Simulation summary

hybrid DFT (HSE06) run on Re4USc (#186) (remark: doubtful: it includes the strain energy of another functional's geometry) finished: energy of mixing from URe2 and ScRe2 in the P63/mmc structure = -8.358 meV/atom